Simulation summary

- K₂La₄Cu₄S₉ in C2/m: DFT (r2SCAN) formation energy -1.66 eV per atom
- Hf₂TiRh₄As₄ in Pm: DFT (r2SCAN) formation energy -0.88 eV per atom
- Sr₂Cu₃AgSb₄ in P-4m2: DFT (r2SCAN) formation energy -0.50 eV per atom
- RbSrVBr6 in P-31c: r2SCAN+U+rVV10 formation energy -1.67 eV per atom
- Rb₂WOCl₅ in I4mm: r2SCAN+U+rVV10 formation energy -1.81 eV per atom
- Ti6Nb5Pt in Immm: DFT (r2SCAN) formation energy -0.14 eV per atom
- Tb₃NiSi₂ in Pnma: DFT (r2SCAN) formation energy -0.81 eV per atom
- HfGa₁₂ in Im-3: DFT (r2SCAN) formation energy -0.03 eV per atom
- FeRh₂Pt₆ in P4₂/mnm: DFT (r2SCAN) formation energy -0.16 eV per atom
- CoMnFe(PO4)3 in Pm: r2SCAN+U formation energy -2.14 eV per atom
- WOBr₄ in I4/m: r2SCAN+rVV10 formation energy -0.99 eV per atom; vs observed: WOBr4 (I4): formation enthalpy = -130.1 kcal/mol (298 K)
- Ba₃Cr₂NpO₉ in P-3m1: r2SCAN+U formation energy -2.95 eV per atom
- Fr₂NaAt in P4/mmm: r2SCAN+rVV10 formation energy -0.73 eV per atom
- CaSn₂Sb₂ in Cmcm: r2SCAN+rVV10 formation energy -0.33 eV per atom
- Mg₄Zn₃Ga₄ in P2/m: DFT (r2SCAN) formation energy -0.09 eV per atom
- Pt₆AuB₃ in P1: DFT (r2SCAN) formation energy -0.16 eV per atom